- MgCd₃STe₃(112̄0) surface (space group P3m1), 6.7 Å film: N12-SX calculated band gap 2.7 eV
- In₃Se₂S₂ (space group Imma): PET-MAD-S 1.6 (machine-learned potential) formation energy per atom -0.7 eV atom⁻¹
- Cu₂In₂TeSeS₂ (space group P1): DFT-HSE06 effective mass of electrons 0.10 m_0
- KTiPSe5 (space group C2/m), (001) surface, 13.1 Å film: DFT-r2SCAN calculated minimum direct band gap 1.270 eV